IrCu6Zn10 (space group P-31m), 193Ir Mössbauer resonance; r²SCAN; isomer shift against Ir metal (Ir): -0.73 mm/s
Zr3CoIr2Al3 (space group P-62m), 193Ir Mössbauer resonance; r²SCAN; isomer shift against Ir metal (Ir): 2.02 mm/s
C14H15F6IrO (space group P-1), 193Ir Mössbauer resonance; r²SCAN+rVV10; isomer shift against Ir metal (Ir): 0.77 mm/s
LaIrAl3 (space group I4mm), 193Ir Mössbauer resonance; r²SCAN; isomer shift against Ir metal (Ir): 1.10 mm/s
Y3Ir2PdSn3 (space group P-62m), 193Ir Mössbauer spectrum; r²SCAN; isomer shift against Ir metal (Ir): 0.64 mm/s
YRhIr2B (space group P4/mmm), 193Ir Mössbauer resonance; r²SCAN; isomer shift against Ir metal (Ir): -0.17 mm/s
Sc4IrCl4 (space group C2/c), 193Ir Mössbauer spectrum; r²SCAN; isomer shift against Ir metal (Ir): 2.34 mm/s
La2IrZn16 (space group R3m), 193Ir Mössbauer resonance; r²SCAN; isomer shift against Ir metal (Ir): -0.69 mm/s
Fe6IrGe (space group R-3m), 193Ir Mössbauer resonance; r²SCAN; isomer shift against Ir metal (Ir): 0.88 mm/s
LaRuIrP2 (space group I-4m2), 193Ir Mössbauer resonance; r²SCAN; isomer shift against Ir metal (Ir): -0.28 mm/s
LiAcIr2Ga2 (space group P-3m1), 193Ir Mössbauer resonance; r²SCAN; isomer shift against Ir metal (Ir): 1.27 mm/s
RhIr (space group C2/m), 193Ir Mössbauer spectrum; r²SCAN; isomer shift against Ir metal (Ir): 0.47 mm/s
IrGe2 (space group Cmce), 193Ir Mössbauer spectrum; r²SCAN; isomer shift against Ir metal (Ir): 0.00 mm/s
Sr2ScIrO6 (space group C2/m), 193Ir Mössbauer resonance; r²SCAN; isomer shift against Ir metal (Ir): -0.02 mm/s
Y5Ir2 (space group C2/c), 193Ir Mössbauer resonance; r²SCAN; isomer shift against Ir metal (Ir): 2.66 mm/s
Cs2NaIrH6 (space group P-3m1), 193Ir Mössbauer spectrum; r²SCAN; isomer shift against Ir metal (Ir): 0.12 mm/s